DFT results

We ran B3LYP-D4/C-PCM with no outer waters on aqueous [WO(C2H4NO2)(OH)2(H2O)] (distorted octahedral, doublet, ligand bound by 1 amine N and 1 carboxyl O; ligand, in any protonation state: glycinate) and found that its highest normal-mode frequency (harmonic) is 3787 cm^-1.
We ran B3LYP-D4/C-PCM with no outer waters on [Cd(C2HO4)(H2O)5]+ (solvent: water) (octahedral, singlet, ligand bound by 1 carboxyl O, protonated at carboxyl O; ligand, in any protonation state: oxalate) and found that its highest normal-mode frequency (harmonic) is 3825 cm^-1.